Task: estimate the r²SCAN on r²SCAN+rVV10 geometries result for a Cl atom (in C4H9Cl2HfO; bonded to Hf; one of 2 alike) of the adsorbed product of the step O-HfCl3* + tBuOH → O-HfCl2(OtBu)* + HCl (earlier: HfCl4 binds at O-H and loses Cl as HCl) on α-cristobalite SiO2(101) surface with 4.9 single silanol groups per nm² (surface concentration Γ = 0.61 nm⁻²) (remark: the product may have lower forms).
Answer: net Bader charge of the chlorine atom in the ground state -0.63 e, Cl Bader charge (core-hole state, incl. hole charge) 0.10 e, number of electrons gained by the adsorbate on core-hole formation from Bader analysis, which overestimates the charge transfer 0.14 and highest minus lowest initial-state Cl 2p3/2 core-level shift (CLS) among like atoms 0.35 eV

Q: What does PBE0-D3(BJ)//ωB97X-D3(BJ) give for the gas-phase dissociation c-C3H6 → C3H5 (SMILES [CH]1CC1) + H (parent molecule: cyclopropane) (remark: not checked against measurements)?
A: The BDE at 0 K is 4.44 eV.

Task: estimate the r²SCAN with semicore states result for an In atom (bonded to 5 O at 2.01 to 2.48 Å) in amorphous form of InGaZnO4 (pristine, quenched model 4) (remark: such values missed their lab check, which had only other elements; a learned potential made the glass).
Answer: ¹¹⁵In nuclear quadrupole coupling constant (C_Q) 267 MHz

Task: estimate the ωB97M-V/SMD//B3LYP-D4 with no outer waters result for [Hg(C2H8N2)(H2O)3]²⁺ dissolved in water (distorted square pyramidal, singlet, ligand bound by 2 amine N; ligand, in any protonation state: ethylenediamine).
Answer: lowest Wiberg bond order from Hg to the ligand's amine N 0.24, highest Wiberg bond order from Hg to the ligand's amine N 0.25, lowest Hg–O(H2O) WBI 0.06 and highest WBI among the Hg–H2O bonds 0.18

Q: What does PBEsol ΔSCF on r²SCAN+rVV10 geometries give for an F atom (bonded to C; one of 6 alike) of intact adsorbed hexafluoroacetylacetone (enol) on Mo(110) with half a monolayer of O adsorbed at three-fold hollows in a (2×1) pattern (surface concentration Γ = 0.89 nm⁻²) (remark: not checked against measurements; at best metastable, as a reacted form is lower)?
A: The core-level F 1s binding-energy shift (relative to F bonded to C in gaseous Hhfac, 1.32 Å from its heavy neighbour, after adding the adsorbate-free surface's work function) is -1.80 eV.

Task: estimate the B2GP-PLYP-D3(BJ)//ωB97X-D3(BJ) result for the gas-phase dissociative electron attachment e⁻ + 4-FC6H4NH2 → C6H4F⁻ (SMILES Fc1cc[c]cc1) + NH2 (parent molecule: 4-fluoroaniline) (remark: not checked against measurements).
Answer: thermochemical threshold at 0 K 3.12 eV

Task: estimate the PBEsol result for Gd,Nb co-doped antipolar orthorhombic Pbca ZrO2 with 12.5% Gd and 12.5% Nb on the cation sites (0 GPa, Zr24Gd4Nb4O64 quasirandom supercell, single configuration) (remark: not checked against measurements).
Answer: ΔE vs. Pca2_1 -6.7 meV per formula unit

Q: What does r²SCAN with HSE06 band edges give for the point defect P_Ga in GaAl7N8 [Cm, #8] (chemically ordered alloy, growth conditions giving the lowest formation energy, Δμ(P) = -0.78 eV, Δμ(Ga) = -0.27 eV with respect to elemental P and Ga) (remark: not checked against measurements)?
A: The formation energy in the +2 charge state with the Fermi level at the valence band maximum is -3.45 eV, the formation energy in the 0 charge state with the Fermi level at the valence band maximum is 4.62 eV and the formation energy with the Fermi level at midgap is 1.78 eV.

Task: estimate the r²SCAN-D4//ωB97X-D3(BJ) result for the gas-phase dissociation SnHBr → SnH + Br (remark: not checked against measurements).
Answer: BDE at 0 K 3.38 eV

Q: What does r2SCAN give for N_O + F near the interface of amorphous Al2O3 on amorphous InGaZnO4 (within non-crystalline InGaZnO4, 6.5 Å from interface no. 1) (remark: one site in one model; one charge is only metastable; the glass itself may hold the carrier; includes a wider rearrangement of the stack; its depth differs with its charge; the same calculation in HSE06 missed its lab check)?
A: The +3/+2 trap level above the valence band edge of amorphous InGaZnO4 is 1.89 eV.

Q: What does r²SCAN+rVV10 give for the reaction [C6H13S]* + MoO2Cl2 → Cl* + [C6H13S]MoO2Cl at a full inhibitor layer of hexanethiol (bound by HexSH + OH* → C6H13S* + H2O; 4.5 per nm²), less one molecule per cell, on amorphous Al2O3 with 7.2 OH/nm² (1.11 nm² supercell) (remark: not checked against measurements; one patch of a glass that a learned potential made; the separated products may be too high; the slab has a lower form)?
A: The ΔE_r for non-interacting reactants going to non-interacting products is 0.32 eV.

Task: estimate the LAK on r²SCAN geometries result for heavily doped SiGe (F-43m) with 3.7% substitution of Ge by C ([C] = 8.7×10²⁰ cm⁻³) (ordered alloy phase, periodic dopants in the neutral charge state, undoped r2SCAN lattice vectors, spin-orbit effects omitted) (remark: not checked against measurements).
Answer: ratio of doped to pristine conduction band velocity where E_F would lie with one electron per dopant, corrected for the array's zone folding 0.94, spectral weight of the unfolded conduction band at the level corresponding to one electron per dopant 85 %, C contribution to the conduction band at the energy reached by filling it with one electron per dopant 3.5 % and projected weight of the undoped conduction band on the atom to be replaced, at the level one electron per dopant would reach 2.0 %

Task: estimate the optB88-vdW//rev-vdW-DF2 result for the reaction Pt(CH3)3Cp(g) + SiH3N(CH3)2(g) → PtSi(s) + CpH(g) + CH3NCH2(g) + 3/2 C2H4(g) + 3 H2(g) (remark: this method missed its lab check, putting depositions too far uphill).
Answer: electronic energy of reaction 0.26 eV, Gibbs free energy of reaction at 200 °C and 1 bar partial pressure of each gas -2.91 eV, Gibbs free energy of reaction at 300 °C and 1 bar partial pressure of each gas -3.47 eV and Gibbs free energy of reaction at 400 °C and 1 bar partial pressure of each gas -4.02 eV

Task: estimate the PBE0-D3(BJ)//ωB97X-D3(BJ) result for the gas-phase dissociative ionization e⁻ + ZnMe2(NH3) → ZnMe2 + NH3⁺ + 2 e⁻ (remark: not checked against measurements).
Answer: thermochemical threshold at 0 K 10.28 eV

Task: estimate the transition-state theory on r²SCAN+rVV10 result for the reaction Ru(dmbd)(CO)3 → Ru(CO)3* + dmbd* (Ru(dmbd)(CO)3 = tricarbonyl(2,3-dimethylbutadiene)ruthenium) at a full inhibitor layer of pyridine (bound by pyridine → C5H4N* + ½ H2; 4.5 per nm²) on bare TiN(100) surface (at a gas pressure of 10 Pa, in a 1.78 nm² simulation cell) (remark: not checked against measurements; from a constrained structure, not a true saddle; its electronic state is in doubt; the final products' energy is unknown; with estimated vibrations).
Answer: log10 of the site-normalised net rate (s⁻¹) at 150 °C, parallel reactions not considered -67.8, log10 of the site-normalised net rate (s⁻¹) at 250 °C, parallel reactions not considered -55.5 and log10 of the site-normalised net rate (s⁻¹) at 350 °C, parallel reactions not considered -47.1

Task: estimate the ωB97M-V//r²SCAN+rVV10 result for RuCpEt(CO)2 adsorbed on β-Si3N4(0001) with 6.0 NH2 and 6.0 NH per nm² (coverage 0.67 per nm², intact) (remark: not checked against measurements).
Answer: electronic adsorption energy ΔE_ads, exothermic negative -0.63 eV